Calculated properties

amorphous SiO2 with 4.1 OH per nm², reaction O-[C4H12NSi]* + Zr(NMe2)4 → O-Zr(NMe2)3* + [C4H12NSi]NMe2 (Zr(NMe2)4 = tetrakis(dimethylamido)zirconium) at a full inhibitor layer of bis(dimethylamino)dimethylsilane (bound by SiMe2(NMe2)2 + H* → SiC4H12N* + C2H7N; 2.1 per nm²), less one molecule per cell,, 1.45 nm² cell by rev-vdW-DF2//r2SCAN+rVV10 (remark: not checked against measurements; one patch of a glass that a learned potential made; the reference layer relaxed to a lower form; the slab has a lower form) → transition-state energy referenced to the reactants at infinite separation 0.75 eV, energy barrier with respect to the adsorbed state 1.44 eV, energy of the adsorbed products relative to the separated reactants -0.71 eV, ΔE, separated reactants → separated products -0.31 eV